Simulation summary

PBE predicts that beta-Si3N4 (shear strain of +6.75% between the [0001] and [11-20] directions) has a ⟨d_NN⟩ of 1.743 Å, a shortest bond length from Si to its first coordination sphere of 1.741 Å and a first-shell Si bond distance (max.) of 1.756 Å.
PBEsol gives kappa-carbide Fe3AlC (+1.5% uniaxial deformation along [001], cell otherwise fixed) a ⟨d_NN⟩ of 2.016 Å, a shortest bond length from C to its first coordination sphere of 1.856 Å and a first-shell C bond distance (max.) of 1.884 Å.
PBE gives ordered In0.5GaAl0.5O3 in Cm, monoclinic (+1.6% biaxial strain in (001), no Poisson relaxation) a ⟨d_NN⟩ of 1.909 Å, a shortest bond length from Al to its first coordination sphere of 1.852 Å and a first-shell Al bond distance (max.) of 1.862 Å.
r2SCAN predicts that Sb3B5As8 in Pm, monoclinic (fixed Al3B5As8 cell) has a ⟨d_NN⟩ of 2.082 Å and a mean distance between the Sb site and its first-shell neighbors of 2.579 Å.